formula & theory & interfacial energy [J m⁻²] \\
\hline
Sc on InGaP2(001) & DFT (r2SCAN) & -3.69 \\